Calculations on the reaction Pt(CH3)3(Cp)* → Pt(cyclo[CCHCHCHCH])(CH3)3* + H* on Si-terminated PtSi(011) (axes b < a < c) with r²SCAN+rVV10//rev-vdW-DF2 (remark: the same calculation in rev-vdW-DF2 missed its lab check) yield a reaction barrier measured from the adsorbed reactant of 0.65 eV and an E_TS − E(gas-phase reactant) of -0.41 eV.
Calculations on a freestanding [110]-oriented nanowire, 1.25 nm in diameter, of NbP in I41md, #109 (modeled as a periodic Nb18P18 cell of 36 atoms) with RPBE on rescaled r²SCAN geometries (remark: not checked against measurements; partly reconstructed from the ideal cut) yield a formation energy per atom relative to the parent bulk crystal at 0 K of 0.590 eV atom⁻¹ and a (E − E_bulk)/A at 0 K (A the nominal surface area) of 1.82 J/m^2.
With harmonic transition-state theory on RPBE//rev-vdW-DF2, we obtain for the reaction cyclo[CH2CH2CH2CH2CHCH]* → cyclo[CH2CH2CH2CHCHCH]* + H* on Mo(110) a log10 k_fwd (s⁻¹) at 200 °C of 10.8, a log10 k_fwd (s⁻¹) at 300 °C of 11.2, a log10 k_fwd (s⁻¹) at 400 °C of 11.5, a lg(k_rev/s⁻¹) at 300 °C, site-normalised, unit coverages of 7.4 and a reactive sticking coefficient at 300 °C (log10) of -3.3.
Calculations on an In atom (bonded to 5 O; 2.51 Å from the defect) at interstitial H (charge -1; as a hydroxyl; nearest metals In at 2.5 Å, In at 2.6 Å, Zn at 2.6 Å, Zn at 2.8 Å and In at 2.9 Å) in amorphous In-Ga-Zn-O (In:Ga:Zn = 1:1:2) with r2SCAN meta-GGA (remark: such values missed their lab check, which had only other elements; a learned potential made the glass; metals trap two of the electrons, and in HSE06 such forms are almost never as stable as charge +1) yield a ¹¹⁵In quadrupolar coupling constant C_Q of 147 MHz and an electric field gradient asymmetry parameter of 0.62.
With r²SCAN on r²SCAN+rVV10 geometries, we obtain for a Co atom (bonded to 7 C, and to Ga of the surface) of intact adsorbed CoCp(CO)2 on bare, unpassivated amorphous InGaZnO4 (adsorbed at a surface density of 0.86 × 10¹⁴ per cm²) (remark: one small patch, and a learned potential made the glass; a bond of the surface opens) a net Bader charge of the cobalt atom in the ground state of 0.47 e, an atoms-in-molecules (AIM) charge on Co with the core vacancy present and its charge counted of 0.35 e and a change in adsorbate Bader electron population from the ground state to the core-hole state (overestimates electron transfer) of 0.37.
With optB88-vdW//r²SCAN+rVV10, we obtain for the reaction Hf(NMe2)4 → C8H23HfN4* + H* (by C-H scission; Hf(NMe2)4 = tetrakis(dimethylamido)hafnium) at a full inhibitor layer of ethanol (bound by EtOH → C2H5O* + ½ H2; 6.7 per nm²) on W (110), bare (1.48 nm² supercell) (remark: not checked against measurements; an unconfirmed saddle; the inhibitors move aside, over an unknown barrier) an energy of the transition state with respect to the separated reactants of 1.46 eV, an E_TS − E_IS, with the adsorbed state as initial state (IS) of 2.38 eV and a ΔE_TS = E_TS(with inhibitor) − E_TS(without inhibitor), best site on each surface of 4.38 eV.
Calculations on the S_Al substitutional defect at the RuAl(110)/Ti(0001) coincidence-lattice interface (substituting on the most compressed Al site, one solute atom per 1.26 nm², matched at 10:18 surface cells, rotated by 5.3°, Ti strained by -2.2% and -4.2%) with r2SCAN meta-GGA (remark: not checked against measurements; an idealized interface, with no sites tried inside the Ti) yield a segregation energy from substitutional solution in the RuAl bulk (negative when the solute is bound) of 0.20 eV.
Calculations on the reaction Ni(tmeda)Cl2* → Ni(CH3N(CH2)CH2CH2N(CH3)CH3)Cl2* + H* on Ni/Si-terminated NiSi(111) precovered with 2.6 Si per nm² (1.54 nm² cell, tmeda: tetramethylethylenediamine) with harmonic transition-state theory on rev-vdW-DF2 (remark: this method missed its lab check on clean surfaces' barriers; may be too fast, as any rise to the separated fragments isn't counted) yield a reactive sticking coefficient at 300 °C (log10) of -2.9.
With r²SCAN+rVV10, we obtain for perovskite SrTiO3:Hf (1 Hf_Ti per 4 f.u.) ((001)-oriented film fully strained on SrVO3, P4 symmetry, pseudocubic axes a ≤ b) (remark: not checked against measurements; for one orientation of the dopants; omits the quantum motion that keeps real SrTiO3 non-polar; includes local shifts around the defects) an avg. Ti polar shift ∥ a of 0.000 Å, a site-averaged Ti polar displacement δ_b of 0.000 Å and an average polar displacement of Ti along c of 0.119 Å.
With HSE06 hybrid DFT, we obtain for a Si dangling bond (backed by three O) with added F near the interface of SiO2 on Si0.75Ge0.25(110) strained to Si (4.3 Å deep in a-SiO2, measured from interface 2) (remark: one site in one model; shallow levels aren't counted; a lower structure may be missing) an equilibrium defect charge state across the full band gap of Si0.75Ge0.25 of 0.00 e.
Calculations on the reaction CoCp2(g) + 2 Al(CH3)2Cl(g) + 6 H2(g) → CoAl(s) + Al(CH3)Cl2(g) + 2 CH3CHCH2(g) + 2 C2H4(g) + CH3(g) + 2 CH4(g) with ωB97M-V with measured sublimation enthalpies and rev-vdW-DF2's formation energy of the solid (remark: this method missed its lab check) yield a heat of reaction at 298 K (ΔH) of -2.55 eV.
With DD-PBE0 + transition-state theory with r²SCAN prefactors, we obtain for an O vacancy in amorphous In-Ga oxide (In:Ga = 1:5) (180-atom sample no. 3) (remark: a learned potential made the glass; not checked against measurements; corrected for the glass's own relaxation) a log10 D (cm²/s) at 100 °C, E_F at the CBM, with trapping in charge state 0 of -37.0, a log10 D (cm²/s) at 200 °C, E_F at the CBM, with trapping in charge state 0 of -29.5, a log10 D (cm²/s) at 300 °C, E_F at the CBM, with trapping in charge state 0 of -24.6 and a log10 D (cm²/s) at 400 °C, E_F at the CBM, with trapping in charge state 0 of -21.1.
Calculations on TlMo3Te3 in P63/m, #176 (structure optimized with r2SCAN) with LAK + Boltzmann transport with a constant mean free path (remark: not checked against measurements; without dispersion, so weakly bound layers or chains may lie too far apart; its Fermi surface is small, so slight doping could change this greatly) yield a transverse orbital magnetoresistance Δρ/ρ at Bλ = 100 T nm (averaged over three axes) of 0.73 %, a transverse orbital magnetoresistance Δρ/ρ at Bλ = 1000 T nm (averaged over three axes) of 57 %, an orbital Δρ_∥/ρ_0 averaged over three axes at Bℓ = 100 T·nm of 0.48 % and an orbital Δρ_∥/ρ_0 averaged over three axes at Bℓ = 1000 T·nm of 30 %.
Calculations on the Ni surface vacancy on CsCl-structured NiAl(110) with mixed Al–Ni termination (ideal truncation of the bulk crystal) with r²SCAN + transition-state theory with r²SCAN vibrations (remark: this method missed its lab check on pure metals' adatoms) yield a base-10 logarithm of the defect diffusion coefficient (cm²/s) across [001] at 300 °C of -18.3, a lg(δD) for surface mass transport, δD in cm³/s, T = 100 °C, across [001], stoichiometric crystal of -44.9, a lg(δD) for surface mass transport, δD in cm³/s, T = 300 °C, across [001], stoichiometric crystal of -32.5 and a lg(δD) for surface mass transport, δD in cm³/s, T = 400 °C, across [001], stoichiometric crystal of -29.1.
Calculations on a substitutional indium impurity at the carbon site (In_{C}) in 4H-SiC in P63mc, #186 (4H polytype, C(h) site, q = -1, no phonon-carrier scattering, directionally averaged) with PBEsol (partly with r²SCAN force constants) + T-matrix and Boltzmann transport (remark: the same calculation in r2SCAN missed its lab check on dopants that give free carriers; the defect's scattering is probably a little low; from a small supercell, whose images affect the defect strongly) yield a defect concentration for a 10% reduction in lattice thermal conductivity at 300 K of 1.4e+18 cm⁻³ and a defect concentration for a 50% reduction in lattice thermal conductivity at 300 K of 3.1e+19 cm⁻³.
With r2SCAN meta-GGA, we obtain for an ordered alloy formed by replacing 1 out of every 32 Si atoms with As in Si in Fd-3m, #227 (neutral Si31As supercell, space group I-43m, (111)[11-2] shear, all other stress components relaxed) a shear stress (true) at 1.4% applied shear strain of 0.60 GPa, a shear stress (true) at 3.5% applied shear strain of 1.49 GPa, a shear stress (true) at 7% applied shear strain of 2.68 GPa, a shear stress (true) at 10.5% applied shear strain of 4.01 GPa, a shear stress (true) at 14% applied shear strain of 5.41 GPa and a shear stress (true) at 17.5% applied shear strain of 6.64 GPa.
Calculations on the reaction cyclo[CH2CH2CH2CHCH]* → cyclo[CH2CH2CHCHCH]* + H* on Si-terminated TiSi(210) (axes b < c < a) with rev-vdW-DF2 (remark: this method missed its lab check) yield a reaction barrier measured from the adsorbed reactant of 0.71 eV and an E_TS − E(gas-phase reactant) of -0.14 eV.
With HSE06 hybrid DFT, we obtain for interstitial Li in monoclinic HfO2 in P21/c (remark: a lower state may be missing; the carriers may be the host's own; this method missed its lab check on levels) a ZPL (h⁺ capture at q = 0) of 5.43 eV, a d_FC (hole capture, initial charge state 0) of 0.91 eV, a ⟨ħω⟩ (h⁺ capture, initial q = 0) of 65 meV, a Huang–Rhys factor (lower bound) for hole capture in the 0 charge state of 13.8, a crossing-point barrier for nonradiative multiphonon hole capture by the center in charge state 0 of 5.65 eV and a peak emission energy E_em for hole capture at charge 0 (if radiative) of 4.52 eV.
With rev-vdW-DF2, we obtain for the elementary step CH3CHCH2* → CH3CHCH* + H* on the Al-terminated (110) surface of γ-TiAl a transition-state C–H bond length for the bond being broken of 1.55 Å, an abs(ν_imag) at the TS, rigid slab of 975 cm^-1, a net adsorbate charge at the transition state from Bader analysis of -1.79 e and a zero-point energy contribution to the forward activation barrier of -0.22 eV.
With PBEsol + Landauer transport, we obtain for the (120) twin boundary in C54 TiSi2 (with a the shortest axis and c the longest) (remark: the same calculation in r2SCAN missed its lab check on pure metals' clean boundaries; a lower structure may exist) a RA of 1.98 fΩ m², a ⟨R⟩, average electron reflection probability of 55.7 % and an area-normalised Landauer conductance, G/A of 0.2807 ×10¹⁵ S/m².
With r²SCAN with spin–orbit coupling, we obtain for ScPt2Si in Cmcm, #63 (r2SCAN-optimized geometry with lattice parameters a < c < b) a Sharvin conductance per unit area through the (001) plane of 0.248 ×10¹⁵ S/m², a Sharvin conductance per unit area through the (100) plane of 0.467 ×10¹⁵ S/m², a Sharvin conductance per unit area through the (010) plane of 0.229 ×10¹⁵ S/m², a Sharvin conductance per unit area through the (110) plane of 0.452 ×10¹⁵ S/m², a Sharvin conductance per unit area through the (101) plane of 0.419 ×10¹⁵ S/m² and a Sharvin conductance per unit area through the (011) plane of 0.253 ×10¹⁵ S/m².
Calculations on an adatom of Sn on free-standing monolayer 1T-SnS2 with rev-vdW-DF2 (remark: depends on the cell's size; not checked against measurements) yield a binding energy of the free neutral atom to the sheet (positive if bound) of 3.09 eV.
Calculations on an O vacancy near the interface, SiO2 on Si3N4 (layer: amorphous SiO2, distance from interface 2: 5.2 Å, bonded atoms: 2 Si) with TASK (remark: one site in one model; one charge is only metastable; not converged with the cell's size; the same calculation in HSE06 missed its lab check) yield a +2/0 CTL referenced to the VBM of amorphous Si3N4 of -0.10 eV.
Calculations on w-Al0.75Sc0.25N with 6.25% Zr and 2.08% compensating vacancies on the cation sublattice ((0001) film, -3% epitaxial strain, one Al32Sc12Zr3N48 SQS supercell, single-domain state) with DFT-LDA (remark: the same calculation in r2SCAN+rVV10 missed its lab check) yield a d33,f along the film normal of 8.59 pm/V.
With PBE0-D3(BJ) on r²SCAN+rVV10 geometries, we obtain for the reaction Si-N + HF → Si-F + H-N of one molecule with one Si-N bond in Si4O5N2 (amorphous) (attack at Si bearing 3 O and 1 N, on one 1.84 Å bond picked for its low-lying product, the leaving N shared by 3 Si at 110° and 142° to the bond) (remark: a learned potential made the glass) a computed E_LUMO − E_HOMO at Γ for the starting cell without the molecule of 6.07 eV, a computed supercell band gap at Γ with the unreacted molecule nearby of 6.21 eV, a computed Γ-point band gap of the cell at the transition state of 6.03 eV and a computed E_g(Γ) of the product cell of 6.39 eV.
With r²SCAN+rVV10, we obtain for the Wulff shape of antipolar orthorhombic (Pbca) Hf0.5Zr0.5O2 (long axis a, with water at a chemical potential of -1.5 eV from a free molecule's energy at 0 K, built from the faces (001), (010), (011), (100), (201), (210), (211)) (remark: not checked against measurements) an area share of the (211) faces of 64 %, an area share of the (100) faces of 9 %, an area share of the (001) faces of 13 %, an area share of the (010) faces of 14 %, an area share of the (011) faces of 0.0 % and an area share of the (201) faces of 0.0 %.
Calculations on the oxygen-vacancy pair (O_{N}–Va_{N}) in beta-Si3N4 (ground-state configuration along the migration path) with DD-r²SCAN (remark: a rival form or path lies close; the pair may not be bound; not checked against measurements) yield a lowest diagonal component of the elastic dipole tensor in its principal axes, for charge state +2 and a Fermi level at the valence band edge (positive if it swells the crystal) of -16.5 eV, an intermediate principal value of the elastic dipole tensor (positive = expansive) for charge state +2, Fermi level at the VBM of -4.9 eV and a largest principal value of the elastic dipole tensor in charge state +2 with the Fermi level at the VBM (positive for lattice expansion) of 8.8 eV.
Calculations on adsorbed atomic Cl on Si-terminated tetragonal-phase MoSi2(112) precovered with 16.9 × 10¹⁴ Si atoms/cm² (surface cell area 1.24 nm²) with rev-vdW-DF2 (remark: the surface itself rearranges; the layer rearranges into a lower form than its reference; the layer has a lower arrangement that the search missed) yield a nearest surface Si distance from adsorbate Cl of 2.10 Å.
With RPBE, we obtain for cobalt-vacancy-assisted migration of cobalt-site titanium in alpha-Co (path: the lowest for long-range travel) (remark: a rival form or path lies close; this method missed its lab check) an activation volume for migration (positive when the barrier increases with pressure) of 2.3 Å3, a strain derivative of the migration barrier for biaxial strain in the (001) plane (tensile positive) of -24 meV/%, a minimum strain derivative of the migration barrier over orientations, uniaxial stress along [100] (tensile strain positive) of -43 meV/% and an upper limit over orientations of the slope of hopping barrier versus tensile strain, uniaxial loading along [100] of 50 meV/%.
Calculations on Al5W in P6322, #182 (0.2 at% W above stoichiometry) with RPBE + dilute-defect thermodynamics (remark: the same calculation in r2SCAN missed its lab check on diffusion in compounds; a lower path may exist) yield an Arrhenius activation energy of D_c for the W antisite-vacancy pair at 300 °C, including defect formation and migration of 2.90 eV.
Calculations on an In atom (bonded to 5 O at 2.09 to 2.21 Å) in amorphous In-Ga-Zn oxide (In:Ga:Zn = 2:1:1) (defect-free, quenched sample 7) with r²SCAN with semicore states (remark: such values missed their lab check, which had only other elements; a learned potential made the glass; the sign means little, as η is near 1) yield a ¹¹⁵In quadrupolar coupling constant C_Q of 112 MHz.
With ωB97M-V without VV10//ωB97X-D3(BJ), we obtain for gaseous Si(O)MeCl (name: chloro(methyl)oxosilicon) a dipole moment of 4.36 D.